First-principles data

H2Pb2SOI2 (Cm, #8) by rVV10 (remark: doubtful: the cell and its end members may not have kept one structure) => mixing enthalpy with respect to C2/m HPbOI and C2/m HPbSI 45.81 meV per atom